[DFT (PBEsol)] Ca3Mg2Li2P4 (space group P-3m1): extinction coefficient κ (λ = 193 nm) = 2.324
[SOGGA] Zr4AgC2Bi (space group P-6m2) (remark: doubtful: it includes the strain energy of another functional's geometry): formation energy = -0.6 eV atom⁻¹